First-principles data

Compound  Symmetry  Functional  Calculated energy band gap [eV]
NpCdBi<sub>2</sub>O<sub>8</sub>  Cmmm  HSE06 hybrid DFT  0.00
LaTi2O5  Pmmn  HSE06 hybrid DFT  0.56
Au<sub>6</sub>Sc<sub>2</sub>Y  C2/m  r2SCAN meta-GGA  0.00
K2Pu2SnS6  C2/m  HSE06 hybrid DFT  1.06
Cr<sub>3</sub>Ba<sub>5</sub>O<sub>13</sub>  P2<sub>1</sub>  HSE06 hybrid DFT  1.68
MnF<sub>5</sub>  Pbcm  r2SCAN+U+rVV10  0.51
Bi<sub>2</sub>Au<sub>9</sub>La  R-3m  r2SCAN meta-GGA  0.00
Cs<sub>2</sub>CmCl<sub>8</sub>  C2/m  HSE06 hybrid DFT  0.47